Simulation summary

When Re5Si in Cmmm is calculated with DFT (r2SCAN), the cell volume per atom is 14.4 Å^3/atom.